DFT results

AuSi4Sb2 [C2/m], under biaxial strain of -1% in the (001) plane
functional: r2SCAN
maximum first-shell bond length around antimony: 2.956 angstrom
perpendicular strain ε⊥ along the (001) normal: 0.667 %

ZrRh4Ga3 [R-3m], under biaxial strain of -2% in the (0001) plane
functional: r2SCAN
lattice parameter a: 4.271 angstrom
length of lattice vector c: 21.76 angstrom
crystallographic density Dx: 10.32 g cm⁻³
average nearest-neighbor distance: 2.583 angstrom
shortest center-to-vertex distance in the Zr coordination polyhedron: 2.696 angstrom
maximum first-shell bond length around zirconium: 3.063 angstrom

In2B2PAs3 [Cm], under biaxial strain of -0.75% in the (010) plane
functional: r2SCAN
atomic volume: 19.5 Å3/atom

CeNiSi [I41md]
functional: HSE06
density of electronic states g(E) within roughly 0.2 eV on either side of the Fermi level: 0.674 states/eV per atom

Mn5B2 [C2/c], +3% uniaxial deformation along [010]
functional: PBEsol+DMFT
maximum dynamically screened moment of a d shell in the paramagnetic state: 0.884 μ_B
maximum instantaneous local moment of a d shell: 2.181 μ_B
quasiparticle mass enhancement: 1.839

FeTi2Ga2 [P4/mbm], -3% biaxial strain in the (001) plane
functional: PBEsol
atomic volume: 14.1 Å3/atom

AgNCO [Pm]
functional: HSE06
strong optical absorption onset E_onset at 10 μm⁻¹: 3.663 eV
reflectance R at λ = 589 nm: 15.34 %
real part of the complex refractive index at 589 nm: 2.287
absorption index k at 589 nm: 0.000
real part of the complex refractive index at 193 nm: 2.254
absorption index k at 193 nm: 1.349

L10 FeNi [P4/mmm]
functional: PBEsol+DMFT
maximum dynamically screened moment of a d shell in the paramagnetic state: 2.075 μ_B
maximum instantaneous local moment of a d shell: 2.497 μ_B

double perovskite Ba2YSbO6 [Fm-3m]
functional: GW (G₀W₀@r²SCAN)
strong optical absorption onset E_onset at 10 μm⁻¹: 7.221 eV
reflectance R at λ = 589 nm: 9.618 %
real part of the complex refractive index at 589 nm: 1.899
absorption index k at 589 nm: 0.000
real part of the complex refractive index at 193 nm: 2.292
absorption index k at 193 nm: 0.001

Rh5Au [P4/mmm]
functional: PBEsol
atomic volume: 14.1 Å3/atom

ScB3N4 [Amm2]
functional: MS1
heat of formation: -0.75 eV atom⁻¹

SrPbIn2Al2Te8 [P422]
functional: r2SCAN
Debye temperature from elastic wave velocities: 164.9 K

Ba3Sr2Nb4O15 [P3m1]
functional: HSE06+BSE
electron–hole binding energy of the lowest direct excitonic state: 0.599 eV
real part of the complex refractive index at 589 nm with excitonic effects: 2.272

Rb3KSr2Pb2 [Pm]
functional: AM05
density of electronic states g(E) within roughly 0.2 eV on either side of the Fermi level: 0.566 states/eV per atom

ordered Cd0.75Hg0.25Se0.25Te0.75 [P3m1]
functional: r2SCAN
bulk modulus B: 43 GPa

MoRuCu [I4mm]
functional: PBEsol
remark: doubtful: the cell is unstable against strain in DFT
elastic modulus C11: 251.9 GPa
elastic modulus C12: 294.4 GPa
elastic modulus C13: 196.5 GPa
elastic modulus C33: 371.2 GPa
elastic modulus C44: 135.6 GPa

Sc2S3 [Fddd], at 0.5 GPa
functional: r²SCAN+D3(BJ)
remark: doubtful
conduction-band effective mass: 0.45 m0

Fe2Pt7 [P-62m]
functional: PET-OMat-S (machine-learned potential)
elastic modulus C44: 42.82 GPa
Poisson's ratio νH in the Hill approximation: 0.369
longitudinal acoustic velocity (polycrystalline average): 4.042 km s⁻¹
polycrystalline transverse sound velocity: 1.842 km s⁻¹
Debye temperature from elastic wave velocities: 250.2 K

NiCu2Sn4 [R-3m], under biaxial strain of -3% in the (0001) plane
functional: r2SCAN
calculated energy gap: 0.00 eV

SrPb2Hf3O9 [Cmmm]
functional: r2SCAN
conduction-band effective mass: 0.57 m0

Ga3BPAs2Sb [P1]
functional: vdW-DF-C09
calculated energy gap: 0.51 eV

SrCu7O12 [Im-3]
functional: MACE-MPA-0 (machine-learned potential)
bulk modulus B: 153 GPa

infinite-layer SrCuO2 [P4/mmm], -2.4% biaxial strain in the (100) plane
functional: HSE06
atomic volume: 12.8 Å3/atom

NiCu2In3 [P3m1]
functional: BLYP
density of electronic states g(E) within roughly 0.2 eV on either side of the Fermi level: 0.367 states/eV per atom

Fe2As2O7 [P21/c], fixed Fe2P2O7 cell
functional: LDA
net spin moment: 0.73 μ_B/atom

Ta3Nb2Rh [P4/mmm]
functional: SevenNet-l3i5 (machine-learned potential)
atomic volume: 17.6 Å3/atom

Cu2CdGeS3Se [Cm]
functional: HSE06
calculated energy gap: 1.46 eV

Lu3NiGa2Al3 [P-62m]
functional: r2SCAN
heat of formation: -0.74 eV atom⁻¹

UCoP2 [P4/nmm], +1% uniaxial deformation along [001]
functional: PBEsol
lattice parameter a: 3.635 angstrom
length of lattice vector c: 9.172 angstrom
crystallographic density Dx: 9.836 g cm⁻³
average nearest-neighbor distance: 2.463 angstrom
shortest center-to-vertex distance in the U coordination polyhedron: 2.800 angstrom
maximum first-shell bond length around uranium: 3.027 angstrom

TiBi2FeO6 [R3]
functional: MACE-MPA-0 (machine-learned potential)
elastic modulus C44: 25.11 GPa
Poisson's ratio νH in the Hill approximation: 0.378
longitudinal acoustic velocity (polycrystalline average): 4.039 km s⁻¹
polycrystalline transverse sound velocity: 1.786 km s⁻¹
Debye temperature from elastic wave velocities: 253.7 K

Zn2CdMg4STe6 [Cm]
functional: PET-MAD-S 1.6 (machine-learned potential)
bulk modulus B: 40 GPa

CdPb5O6, sheet, fixed CdSn5O6 cell
functional: HSE06
calculated energy gap: 2.90 eV